1. zinc-blende GaAs in F-43m, interstitial Ti, charge +2, spin 1, about C3v symmetry, nucleus: Ti with 4 Ga at 2.66 to 2.71 Å and 6 As at 2.79 to 2.87 Å, part of the defect and with the most spin: HSE06 (remark: transition-metal guests' couplings missed their lab check; much of the isotropic part may be the PAW potential's error; the orbital term is left out, and may be large) isotropic HFCC of titanium-47 26.0 MHz
2. interstitial O atom in the vicinity of the a-HfO2/a-In3GaZn2O8 interface, amorphous In3GaZn2O8 layer, 5.4 Å away from interface 2, bonded to 2 oxygen when the charge is +2, and to 2 indium and 1 zinc when it is -2: r²SCAN (remark: one site in one model; a metastable level in HSE06; the glass itself may hold the carrier; its depth differs with its charge; the same calculation in HSE06 missed its lab check) +2/+1 trap level above the valence band edge of amorphous In3GaZn2O8 0.04 eV
3. amorphous oxide with a metal composition of In:Ga:Zn = 1:3:2, Ga atom (neighbours O at 1.86, 1.88 and 2.01 Å; nearest metal Zn at 2.61 Å; 2.84 Å from the defect) with the most spin in its sphere at an O vacancy holding one H (charge 0; as H on metal; the missing O was bonded to 1 In and 2 Ga; nearest metals Ga at 1.7 Å, In at 2.2 Å, Ga at 2.8 Å, Ga at 2.8 Å and Ga at 3.3 Å): HSE06 on r2SCAN geometries (remark: a learned potential made the glass; this form is never the stable one in HSE06) l = 0 component of the spin population in the atom's PAW augmentation sphere 0.184 electrons, p-projected spin density integrated over the atomic PAW sphere 0.124 electrons, d spin density integrated over the atom's PAW sphere 0.005 electrons
4. gas-phase oxidative addition IrCp + CH4 → IrH(CH3)Cp: ωB97X-D3(BJ) molar entropy of the transition structure for elementary step 2 of 2 on the singlet PES relative to the separated reactants (298 K, 1 bar) -149.9 J/(mol K), ZPE correction to the TS enthalpy relative to the isolated reactants (singlet surface, step 2 of 2) -0.7 kJ mol⁻¹
5. N on O's site in amorphous Ga-Zn oxide (Ga:Zn = 5:1), at an O site originally bonded to Ga at 1.84 Å, Ga at 1.88 Å, Ga at 1.90 Å: r²SCAN (remark: a learned potential made the glass; not checked against measurements, and a related check on crystals missed; one site in one model) (1+/1-) charge transition level above the VBM 0.79 eV
6. SnS-type monolayer of PbGeS2 (Ge and S above, Pb and S below), nonpolar reference, at the polar phase's lattice: PBEsol (remark: not checked against measurements) relative energy (polar phase set to zero) 128.53 meV per 4-atom cell
7. aqueous H2O2 oxidizing the Si-Si bond of the silicon model cluster SiH3-SiH3, [etchant] = 1 mol/L, no additional explicit waters, single-step oxidation: LC-ωPBE-D3(BJ)/SMD//B3LYP-D4 (remark: this method missed its lab check; the change with temperature is unreliable) log₁₀(k_TST/s⁻¹) per bond (80 °C, [etchant] = 1 M) -14.1
8. wurtzite Al0.67Sc0.33N alloyed with Y at 16.7% of the cation sites, (0001) film, -3% biaxial strain, one Al24Sc16Y8N48 SQS, lowest-barrier unconstrained switching path found, 48 f.u.: HSE06 on r2SCAN+rVV10 geometries (remark: not checked against measurements) switching barrier Eb 53.5 meV per formula unit
9. B4 ZnO, substitutional Pd on the Zn site, charge -1, spin 1/2, about Cs symmetry, nucleus: Zn with 4 O at 1.95 to 1.98 Å, 2.96 Å from the atom with the most spin, mean of 2 alike: PBEsol on HSE06 geometries (remark: the isotropic part lacks core polarization) isotropic part of the zinc-67 hyperfine coupling -4.25 MHz, b(⁶⁷Zn) (hyperfine convention A∥ = a + 2b) -0.92 MHz
10. gaseous BiBr, name: bismuth monobromide: G0W0@ωB97X-D3(BJ)//ωB97X-D3(BJ) (remark: not checked against measurements) ionisation energy of occupied level 1, counted from the highest, degenerate levels grouped 8.4 eV, ionisation energy of occupied level 2, counted from the highest, degenerate levels grouped 10.6 eV, ionisation energy of occupied level 3, counted from the highest, degenerate levels grouped 11.1 eV, ionisation energy of occupied level 4, counted from the highest, degenerate levels grouped 11.6 eV, ionisation energy of occupied level 5, counted from the highest, degenerate levels grouped 17.3 eV, ionisation energy of occupied level 6, counted from the highest, degenerate levels grouped 19.1 eV
11. one adsorbed Re atom on an Pt(111) substrate: RPBE (remark: the same calculation in r2SCAN+rVV10 missed its lab check on barriers) Ed (hopping, easiest direction) 0.498 eV, adatom–substrate atom exchange barrier 0.701 eV
12. Sb2Te3, recoiling Te atom, tetradymite structure, bonded to 3 Sb, 140-atom cell at 0 K, at r2SCAN+rVV10's lattice, kicked along [0.93 -1 0.07 0.06], 19° from pointing at a bonded neighbour, on a line that passes 1.0 Å from the Sb atom 2.8 Å ahead: r2SCAN molecular dynamics (remark: not checked against measurements) E_stored (relaxed defects, E_PKA = 18.8 eV) 3.43 eV, E_stored (relaxed defects, E_PKA = 20.6 eV) 4.48 eV